{"formula": "Al4GaP3As2", "sg": "Cm", "case": "(010) surface, 7.8 Å film", "xc": "PBEsol", "computed band gap [eV]": 1.21}
{"formula": "LuVO3 perovskite", "case": "(100) surface plane, film thickness 5.5 Å", "xc": "r²SCAN", "ionization potential [eV]": 3.79}